Computed values

Compound & Space group & Theory & Lowest zone-centre optic mode frequency (negative when imaginary) [cm⁻¹] \\
\hline
Ba$_{4}$Sr$_{2}$Ca$_{3}$ & C2/m & DFT-PBEsol & 20.02 \\